Calculated properties

When the Si vacancy in zinc-blende SiGe (space group F-43m, No. 216) (an ordered alloy, charge -1, spin 3/2, about Td symmetry, nucleus: Si with 4 Ge at 2.40 to 2.42 Å, 2.42 Å from the atom with the most spin, mean of 12 alike) is calculated with r2SCAN on HSE06 geometries, the Voronoi spin population of the atom is 0.054 electrons.